Computed values

compound & symmetry & system & functional & calculated band gap [eV] \\
\hline
InAlPAs & R3m & +2% biaxial strain in the (0001) plane & HSE06@PBE & 1.46 \\
BaSrF$_2$Br$_2$ & R-3m & - & vdW-DF-C09 & 2.85 \\